Calculated properties

We ran PBEsol on substitutional Al_Ti at the coincidence-site interface of C54-structure TiSi<sub>2</sub>(001) with bcc-Ta(110) (one solute atom every 1.18 nm², tantalum strained 1.6% and 0.2% to fit a 6:15 ratio of surface cells at 10.7° rotation, in the setting with a shortest and c longest) (remark: not checked against measurements; an idealized interface, with no sites tried inside the Ta) and found that its E<sub>seg</sub>,min (from a substitutional site in bulk TiSi<sub>2</sub>, negative if bound) is -1.95 eV.

When Co_Si at the coincidence-site interface between C54 TiSi<sub>2</sub>(001) and 3C-SiC(111) terminated by Si (substituting on the most compressed Si site, one solute atom per 0.59 nm², matched at 3:7 surface cells, rotated by 10.7°, SiC strained by 1.6% and 1%, with a the shortest axis and c the longest) is calculated with r2SCAN (remark: not checked against measurements; an idealized interface, with no sites tried inside the SiC; the solute relaxes over 1 Å off that site), the energy change on moving the solute from a substitutional site in bulk TiSi<sub>2</sub> to the segregation site is -1.26 eV.

We ran r2SCAN on Ta substituting for Si at the (131) twin boundary in C54 TiSi2 (one solute atom per 0.73 nm², with a the shortest axis and c the longest) (remark: not checked against measurements) and found that its E<sub>seg</sub>,min (from a substitutional site in bulk TiSi<sub>2</sub>, negative if bound) is -1.05 eV.